Task: estimate the SCAN result for Y2Sc2AlN5 (space group C2/m).
Answer: hole eff. mass (directional harmonic avg.) 0.424 m_e

Task: estimate the DFT (PBEsol) result for HfZr2TiO8 (space group Pm) (+0.5% uniaxial strain along [001]).
Answer: hole eff. mass (directional harmonic avg.) 2.646 m_e, strain energy 0.061 meV atom⁻¹ and σ (uniaxial, tension positive) 0.202 GPa